DFT results

- rhombohedral SrIrCuZn in #160, (11-20)-oriented surface, film 6.4 angstroms in thickness: mBEEF (remark: doubtful: it includes the strain energy of another functional's geometry) surface energy 1.07 J/m2
- BaCaC2O6 in P21/m: r²SCAN shortest distance between two atoms 1.265 Å
- trigonal SnGeSiO₆ in #149, (11-20)-oriented surface, film 7.2 angstroms in thickness: GGA-PBEsol (remark: doubtful: this method may have relaxed the cell to another structure than the given one) ionization energy 7.80 eV
- monoclinic FeTi₂Si₂ in #12, (010)-oriented surface, film 7.5 angstroms in thickness: HSE density of states within about 0.2 eV of the Fermi level 0.340 states/eV per atom, spin polarisation near the Fermi level -8.54 %, largest spin moment on one atom 2.851 μB